Calculated properties

1. an N vacancy near the interface of Al2O3 on GaN(0001), 3.5 Å into the GaN from interface 2, the N face, (000-1), of GaN against Al2O3, at a site bonded to 4 Ga: TASK (remark: one site in one model; a metastable level in HSE06; the same calculation in HSE06 missed its lab check) defect transition level (+2/+1) above E$_V$ of GaN 0.00 eV, defect transition level (+1/0) above E$_V$ of GaN 2.65 eV, defect transition level (0/-1) above E$_V$ of GaN 2.64 eV